Simulation summary

According to r2SCAN+rVV10 on r2SCAN geometries, brittle cleavage along a (111) sheet of Bi solutes occupying Ir lattice sites in iridium (Ir) (Fm-3m, no. 225) (Γ_Bi = 3.91 nm⁻² (1 per 4 primitive 2D cells), cell charge q = 0, cleaved between atomic planes spaced by 2.22 Å) (remark: not checked against measurements) has a change in rigid work of separation per Bi atom relative to the pure crystal of -2.22 eV, a critical stress σc for rigid cleavage, estimated at the r²SCAN peak-stress opening of 32.7 GPa and a peak traction change Δσ_max/σ_max,0 relative to the pure crystal (estimated at the r²SCAN peak opening) of -27.5 %.